Simulation summary

reaction HBr* → Br* + H* on Si-terminated ZrSi2(021) (axes c < a < b) | rev-vdW-DF2 (remark: this method missed its lab check; the saddle is mainly another motion than the bond's breaking) | ETS − EIS, with the adsorbed reactant as initial state 0.11 eV | ETS relative to the gas-phase reactant -0.21 eV
Al–C2H5 bond cleavage in Al(Me-amd)(C2H5)* to give Al(Me-amd)* and C2H5* on the Al/Sc-terminated (111) surface of Al3Sc, Me-amd: N,N'-dimethylacetamidinate | RPBE//rev-vdW-DF2 | ETS − EIS, with the adsorbed reactant as initial state 1.01 eV
the reaction SiHCl3* → SiHCl2* + Cl* on Si-terminated IrSi(011) (axes b < a < c) | rev-vdW-DF2 (remark: this method missed its lab check; the path may rise further; only an estimate, as no saddle converged) | ETS − EIS, with the adsorbed reactant as initial state 0.12 eV | ETS relative to the gas-phase reactant -0.36 eV
splitting of CHCHCCHCHC* into co-products CCHCHC* and C2H2* on the (110) face of tungsten | r²SCAN+rVV10//rev-vdW-DF2 (remark: the same calculation in rev-vdW-DF2 missed its lab check) | ETS − EIS, with the adsorbed reactant as initial state 0.33 eV
Mo(NH)(CO)4* dissociation to Mo(CO)4* + NH* on β-Mo2N(001) (Mo/N termination) | optB88-vdW//rev-vdW-DF2 (remark: the same calculation in rev-vdW-DF2 missed its lab check) | ETS − EIS, with the adsorbed reactant as initial state 0.60 eV
bond scission of adsorbed CHC(CF)O that gives CHC(C)O* and F* on copper (111) | r²SCAN+rVV10//rev-vdW-DF2 (remark: the same calculation in rev-vdW-DF2 missed its lab check) | ETS − EIS, with the adsorbed reactant as initial state 0.90 eV
reaction IrCp(CO)2* → IrCp(CO)* + CO* on Ir(111) | optB88-vdW//rev-vdW-DF2 (remark: the same calculation in rev-vdW-DF2 missed its lab check) | ETS − EIS, with the adsorbed reactant as initial state 0.27 eV | ETS relative to the gas-phase reactant -3.18 eV
C2H5* → C2H4* + H* on the N-terminated ε-TaN(10-11) surface | optB88-vdW//rev-vdW-DF2 (remark: the same calculation in rev-vdW-DF2 missed its lab check) | ETS − EIS, with the adsorbed reactant as initial state 0.37 eV
the reaction CH3CHCH2* → CH3CHCH* + H* on Al-terminated θ-CuAl2(001) | RPBE//rev-vdW-DF2 | ETS − EIS, with the adsorbed reactant as initial state 1.50 eV | ETS relative to the gas-phase reactant 1.05 eV
reaction Rh(acac)(cod)* → Rh(CH3C(O)CHC(CH2)O)(cod)* + H* on Rh(111) precovered with 1.3 acac per nm², 1.57 nm² cell, acac: acetylacetonate, cod: 1,5-cyclooctadiene | optB88-vdW//rev-vdW-DF2 (remark: the same calculation in rev-vdW-DF2 missed its lab check on clean surfaces' barriers) | ETS − EIS, with the adsorbed reactant as initial state 0.59 eV | transition-state destabilisation relative to the clean surface, both energies referenced to the gas (positive = less stable) 0.25 eV
loss of one F atom from adsorbed AlHF to the surface, forming AlH* and F*, on Al-terminated Al3Ta(110) | r²SCAN+rVV10//rev-vdW-DF2 (remark: the same calculation in rev-vdW-DF2 missed its lab check; the top lies below the separated reactants or products) | ETS − EIS, with the adsorbed reactant as initial state 0.68 eV
the reaction cyclo[CCHCH(O)CHCH]* → cyclo[CCCH(O)CHCH]* + H* on Mo(321) | r²SCAN+rVV10//rev-vdW-DF2 (remark: the same calculation in rev-vdW-DF2 missed its lab check) | ETS − EIS, with the adsorbed reactant as initial state 0.32 eV
bond scission of adsorbed AlCl2 that gives AlCl* and Cl* on ruthenium (0001) | RPBE//rev-vdW-DF2 | ETS − EIS, with the adsorbed reactant as initial state 0.09 eV
the reaction Al(C2H5)2F* → Al(C2H5)F* + C2H5* on Al-terminated RuAl(100) | r²SCAN+rVV10//rev-vdW-DF2 (remark: the same calculation in rev-vdW-DF2 missed its lab check) | ETS − EIS, with the adsorbed reactant as initial state 1.21 eV | ETS relative to the gas-phase reactant -1.15 eV
dissociation of adsorbed SiHCl3 into adsorbed SiCl3 and H on Co/Si-terminated CoSi(100) with 7.7 preadsorbed O atoms per nm², simulation cell of 1.17 nm² in the surface plane | r²SCAN+rVV10//rev-vdW-DF2 (remark: the same calculation in rev-vdW-DF2 missed its lab check on clean surfaces' barriers; the surface itself rearranges; the energy of spin polarization is rev-vdW-DF2's; the layer rearranges into a lower form than its reference; an adsorbed state may be short-lived; it may split as it lands; the layer has a lower arrangement that the search missed; counts from the reactant's rearranged layer; the barrier may be too low, as DFT didn't follow the whole path; the slab's lower magnetic state isn't used) | ETS − EIS, with the adsorbed reactant as initial state 0.28 eV
reaction CCCHCHCC* → CHCHCC* + C2* on Si/Ti-terminated C54-TiSi2(131) (axes a < b < c) | RPBE//rev-vdW-DF2 (remark: the saddle has no imaginary mode on a rigid slab; a much lower path may exist; the saddle is mainly another motion than the bond's breaking) | ETS − EIS, with the adsorbed reactant as initial state 1.74 eV
Al(CH3CH(CH2)CH3)(acac)_ads → Al(CH3CH(CH2)CH3)_ads + acac_ads on a CoAl(110) slab with a mixed Al/Co surface layer, acac: acetylacetonate | RPBE//rev-vdW-DF2 (remark: the program warned about an electronic state; the saddle has no imaginary mode on a rigid slab; DFT didn't follow the whole path) | ETS − EIS, with the adsorbed reactant as initial state 0.85 eV
the reaction CH* → C* + H* on Si-terminated HfSi(210) (axes b < c < a) | r²SCAN+rVV10//rev-vdW-DF2 (remark: the same calculation in rev-vdW-DF2 missed its lab check) | ETS − EIS, with the adsorbed reactant as initial state 1.84 eV
reaction AlCpI2* → AlCpI* + I* on Al-terminated γ-TiAl(110) | rev-vdW-DF2 (remark: this method missed its lab check; the barrier may be too low, as DFT didn't follow the whole path) | ETS − EIS, with the adsorbed reactant as initial state 0.74 eV | ETS relative to the gas-phase reactant -1.19 eV
the reaction Al(C2H5)(acac)* → Al(C2H5)* + acac* on Al/Rh-terminated RhAl(110), acac: acetylacetonate | RPBE//rev-vdW-DF2 (remark: the surface itself rearranges; DFT didn't follow the whole path) | ETS − EIS, with the adsorbed reactant as initial state 1.10 eV
loss of one F atom from adsorbed SiH3F to the surface, forming SiH3* and F*, on Si-terminated NbSi2(10-12) | RPBE//rev-vdW-DF2 | ETS − EIS, with the adsorbed reactant as initial state 0.62 eV | ETS relative to the gas-phase reactant 0.28 eV
loss of one H atom from adsorbed CH2CHCHC to the surface, forming CHCHCHC* and H*, on Si-terminated Mo3Si(110) | rev-vdW-DF2 (remark: this method missed its lab check) | ETS − EIS, with the adsorbed reactant as initial state 0.75 eV
B–N bond scission of BN* to B* + N* over the Al/Ir termination of IrAl(110) | RPBE//rev-vdW-DF2 | ETS − EIS, with the adsorbed reactant as initial state 1.65 eV
surface reaction CH3CHCH2* → CH2CHCH2* + H* on the Ni-terminated δ-Ni2Si(100) surface (axes b < a < c) | optB88-vdW//rev-vdW-DF2 (remark: the same calculation in rev-vdW-DF2 missed its lab check) | ETS − EIS, with the adsorbed reactant as initial state 0.78 eV | ETS relative to the gas-phase reactant -0.59 eV
loss of one Cl atom from adsorbed SiCl4 to the surface, forming SiCl3* and Cl*, on Si-terminated Mo5Si3(110) | RPBE//rev-vdW-DF2 (remark: the reactant is unbound in this method, so this means little) | ETS − EIS, with the adsorbed reactant as initial state 0.86 eV
bond scission of adsorbed HCOO that gives CO2* and H* on nickel (111) | optB88-vdW//rev-vdW-DF2 (remark: the same calculation in rev-vdW-DF2 missed its lab check) | ETS − EIS, with the adsorbed reactant as initial state 1.11 eV
breakdown of adsorbed Al(CH3CH(CH2)CH3)2F into surface-bound Al(CH3CH(CH2)CH3)F and CH3CH(CH2)CH3 fragments on the aluminum-terminated (110) face of Al3Ti | optB88-vdW//rev-vdW-DF2 (remark: the same calculation in rev-vdW-DF2 missed its lab check) | ETS − EIS, with the adsorbed reactant as initial state 0.23 eV | ETS relative to the gas-phase reactant -1.40 eV
bond scission of adsorbed CH2NC that gives CHNC* and H* on cobalt (0001) | r²SCAN+rVV10//rev-vdW-DF2 (remark: the same calculation in rev-vdW-DF2 missed its lab check) | ETS − EIS, with the adsorbed reactant as initial state 0.45 eV
dissociation of adsorbed SiF2N(CH3)2 into adsorbed N(CH3)2 and SiF2 on the Si-terminated (112) surface of tetragonal MoSi2 | optB88-vdW//rev-vdW-DF2 (remark: the same calculation in rev-vdW-DF2 missed its lab check) | ETS − EIS, with the adsorbed reactant as initial state 0.65 eV
the reaction CH3C* → CH2C* + H* on Ru/Si-terminated CsCl-type RuSi(110) | rev-vdW-DF2 (remark: this method missed its lab check) | ETS − EIS, with the adsorbed reactant as initial state 0.46 eV
the reaction CHNH* → CNH* + H* on Si-terminated TiSi(210) (axes b < c < a) | RPBE//rev-vdW-DF2 | ETS − EIS, with the adsorbed reactant as initial state 0.88 eV
SiCl2SiCl3(ads) → SiCl3(ads) + SiCl2(ads) on PtSi(011) with Si termination, axes b < a < c | rev-vdW-DF2 (remark: this method missed its lab check; the saddle is mainly another motion than the bond's breaking; further bonds break past the saddle) | ETS − EIS, with the adsorbed reactant as initial state 0.65 eV